GGA-PBEsol run on (Al, Sb) co-doped rutile TiO2 with 1 Al and 1 Sb on Ti sites in 16 formula units, lowest arrangement found, stress-free, space group Fmm2, the ideal rutile cell's axes a ≤ b (remark: not checked against measurements; undoped rutile TiO2 comes out much too soft; includes local shifts around the defects) finished: average polar displacement of Ti along a = 0.000 Å, b component of the average Ti polar displacement = 0.000 Å, mean polar displacement Δ_Ti along c = 0.008 Å
DFT-LDA run on perovskite CaTiO3 with 2 Ga substituting for Ti and 1 O vacancy per 8 formula units, Pm-symmetry configuration, lowest in energy of those found, stress σ = 0, pseudocubic directions with c ≥ b ≥ a (remark: not checked against measurements; includes local shifts around the defects) finished: average polar displacement of Ti along a = 0.029 Å, b component of the average Ti polar displacement = 0.014 Å, mean polar displacement Δ_Ti along c = 0.000 Å
GGA-PBEsol run on periodic (001) heterostructure of rutile-structured TiO2 and ZrO2, orthorhombic Amm2, 3:3 cation planes per period, zero-stress geometry, ideal rutile frame with a ≤ b (remark: not checked against measurements; undoped rutile TiO2 comes out much too soft) finished: average polar displacement of Ti along a = 0.086 Å, b component of the average Ti polar displacement = 0.086 Å, mean polar displacement Δ_Ti along c = 0.000 Å
GGA-PBEsol run on a (001) superlattice of anatase TiO2 and HfO2, 1 and 1 cation planes in turn, stress-free, space group C2, the ideal anatase cell's axes a ≤ b (remark: not checked against measurements) finished: average polar displacement of Ti along a = 0.107 Å, b component of the average Ti polar displacement = 0.107 Å, mean polar displacement Δ_Ti along c = 0.000 Å
r2SCAN+rVV10 run on anatase-type TiO2 with Zr occupying 1 of the Ti sites in 8 formula units, (101) film at -2% biaxial strain, space group Cm, the ideal anatase cell's axes (remark: not checked against measurements; includes local shifts around the defects) finished: average polar displacement of Ti along a = 0.022 Å, b component of the average Ti polar displacement = 0.000 Å, mean polar displacement Δ_Ti along c = 0.002 Å
r2SCAN+rVV10 run on perovskite-phase BaTiO3 with Ba and O vacancies (1 and 1, respectively, per 8 formula units), most stable configuration found, fully relaxed, monoclinic Cm, pseudocubic a ≤ b ≤ c (remark: not checked against measurements; includes local shifts around the defects) finished: average polar displacement of Ti along a = 0.036 Å, b component of the average Ti polar displacement = 0.036 Å, mean polar displacement Δ_Ti along c = 0.135 Å
r2SCAN+rVV10 run on CaTiO3 with the perovskite structure, (001) film at +3% biaxial strain, space group Pmn21, pseudocubic axes a ≤ b (remark: not checked against measurements) finished: average polar displacement of Ti along a = 0.124 Å, b component of the average Ti polar displacement = 0.124 Å, mean polar displacement Δ_Ti along c = 0.000 Å
GGA-PBEsol run on rutile TiO2 with 1 La for Ti and 1 Cl for O in 8 formula units, lowest arrangement found, stress-free, space group Imm2, the ideal rutile cell's axes a ≤ b (remark: not checked against measurements; undoped rutile TiO2 comes out much too soft; includes local shifts around the defects) finished: average polar displacement of Ti along a = 0.102 Å, b component of the average Ti polar displacement = 0.102 Å, mean polar displacement Δ_Ti along c = 0.000 Å